Calculated properties

the gas-phase dissociative ionization e⁻ + InMe(NMe2)2 → InMe(NMe2) + NMe2⁺ (rearranged) + 2 e⁻ was studied in B2GP-PLYP-D3(BJ)//ωB97X-D3(BJ) (remark: not checked against measurements), where its thermochemical threshold energy at 0 K equals 8.23 eV.
A Ga atom (bonded to 4 O; 3.98 Å from the defect) at interstitial H (charge -1; as a hydroxyl; nearest metals Ga at 2.5 Å, Zn at 2.6 Å, Ga at 2.7 Å, Zn at 2.7 Å and Zn at 2.7 Å) in amorphous Ga-Zn-O with Ga:Zn = 1:2 was studied in LAK on r2SCAN geometries (remark: such values missed their lab check; a learned potential made the glass; metals trap two of the electrons, and in HSE06 such forms are almost never as stable as charge +1), where its quadrupole coupling C_Q of ⁷¹Ga equals -12.1 MHz.
Within r2SCAN-D4/SMD//B3LYP-D4, Si-O bond breaking by H2PO4⁻(aq) in SiO2 modeled as a Si(OSiH3)2(OH)-OH cluster (extra explicit waters: 3, etchant: 1 M, mechanism: associative) (remark: this method missed its lab check; the change with temperature is unreliable) is found to have a log10 of the Eyring rate per bond in s⁻¹ (80 °C, 1 mol/L of etchant) of 4.9 and a log10 of the Eyring rate per bond in s⁻¹ (160 °C, 1 mol/L of etchant) of 4.5.
the reaction RuCl4* → RuCl3* + Cl* on Al-terminated RuAl(100) precovered with 2.8 CH3CH(CH2)CH3 per nm² (1.07 nm² cell) was studied in RPBE//rev-vdW-DF2 (remark: the layer rearranges into a higher form than its reference, and a lower one may exist), where its activation barrier from the adsorbed reactant equals 0.38 eV.
Within rev-vdW-DF2//r2SCAN+rVV10, the etch step HCl(g) → Cl (on 1 Zr) + H (on 1 O), with the surface's Zr-F, Zr-F and Zr-F formed, and F-Zr, Zr-F and Zr-F parted (HCl splitting its H-Cl bond, starting over Zr and O) on fluorinated monoclinic ZrO2(-111), with 18.0 F per nm² (1.33 nm² cell) (remark: not checked against measurements; a higher saddle may lie on the way; the saddle covers only a later part of the step; the saddle covers only part of the step; the surface is metastable, as it has a lower form) is found to have a reverse barrier of 0.02 eV.
a single Cu adatom on Al(111) with Co in a quarter of its top layer was studied in transition-state theory on RPBE with PBEsol's prefactor (remark: not checked against measurements; the adatom is partly embedded, or the surface buckles under it; the clean slab's structure differs between functionals; the added element's arrangement is assumed; the prefactor is assumed, and may be tenfold off), where its rate per path of exchange with a surface atom (25 °C) equals 3.8e-11 s⁻¹, its rate per path of exchange with a surface atom (100 °C) equals 1.6e-06 s⁻¹, its rate per path of exchange with a surface atom (250 °C) equals 0.30 s⁻¹ and its rate per path of exchange with a surface atom (400 °C) equals 250 s⁻¹.
Within G0W0@ωB97X-D3(BJ)//ωB97X-D3(BJ), gaseous Si(OMe)3(StBu) (name: (tert-butanethiolato)trimethoxysilane) is found to have a binding energy of occupied level 1 (counted from the highest, with levels of like energy grouped) of 9.0 eV, a binding energy of occupied level 2 (counted from the highest, with levels of like energy grouped) of 10.3 eV, a binding energy of occupied level 3 (counted from the highest, with levels of like energy grouped) of 10.9 eV, a binding energy of occupied level 4 (counted from the highest, with levels of like energy grouped) of 11.1 eV, a binding energy of occupied level 5 (counted from the highest, with levels of like energy grouped) of 11.5 eV and a binding energy of occupied level 6 (counted from the highest, with levels of like energy grouped) of 11.8 eV.
Within PBEsol on rescaled r2SCAN geometries, Br trapped at a vacancy of Ni in Ni2Si (Pnma) (the lowest of the inequivalent Ni sites) (remark: not checked against measurements; the whole cell distorts with the interstitial, so it may depend much on the cell's size; the small cell strains the interstitial, raising its energy; includes the vacancy's move to another kind of site) is found to have a log10 of the vacancies per host atom needed to trap half of the Br (100 °C) of -41.8, a log10 of the vacancies per host atom needed to trap half of the Br (400 °C) of -23.1 and a log10 of the vacancies per host atom needed to trap half of the Br (800 °C) of -14.4.
Within r2SCAN ΔSCF, a defect pair of the O vacancy and a N atom occupying an O lattice site in rhombohedral perovskite lanthanum aluminate (charge -1, atom: N with 2 Al at 1.89 to 1.91 Å and 4 La at 2.51 to 2.71 Å, part of the defect) (remark: such values missed their lab check) is found to have a core-level N 1s binding-energy shift (relative to N on O's site at charge -1) of 0.10 eV, an initial-state part of the N 1s shift (relative to N on O's site at charge -1) of 0.19 eV and a final-state (screening) part of the N 1s shift (relative to N on O's site at charge -1) of -0.09 eV.
An O atom (bonded to 1 Ga and 3 Zn; 3.04 Å from the defect) at an O vacancy with one H 2.5 Å away (charge -1; as H on metal; the missing O was bonded to 1 Ga and 2 Zn; the metals nearest to the vacant site are Zn at 1.3 Å, Ga at 1.7 Å, Ga at 2.8 Å, Zn at 2.9 Å and Zn at 3.4 Å) in amorphous In-Ga-Zn oxide (In:Ga:Zn = 1:3:6) was studied in r2SCAN meta-GGA (remark: such values missed their lab check; a learned potential made the glass; metals trap two of the electrons, and in HSE06 such forms are almost never as stable as charge +1; the sign means little, as η is near 1), where its quadrupole coupling C_Q of ¹⁷O equals 2.93 MHz and its field-gradient asymmetry η equals 0.91.
gaseous Zn(EtCp) (name: (ethylcyclopentadienyl)zinc) was studied in G0W0@ωB97X-D3(BJ)//ωB97X-D3(BJ) (remark: not checked against measurements), where its binding energy of occupied level 7 (counted from the highest, with levels of like energy grouped) equals 13.4 eV, its binding energy of occupied level 8 (counted from the highest, with levels of like energy grouped) equals 13.6 eV, its binding energy of occupied level 9 (counted from the highest, with levels of like energy grouped) equals 13.9 eV, its binding energy of occupied level 10 (counted from the highest, with levels of like energy grouped) equals 14.5 eV, its binding energy of occupied level 11 (counted from the highest, with levels of like energy grouped) equals 15.4 eV and its binding energy of occupied level 12 (counted from the highest, with levels of like energy grouped) equals 16.2 eV.
Within optB88-vdW//rev-vdW-DF2, atomic P adsorbed on Al/Cu-terminated η2-CuAl(001) (axes b < c < a) (remark: the same calculation in rev-vdW-DF2 missed its lab check) is found to have a formation energy (against PH3(g) and H2(g)) of -1.37 eV.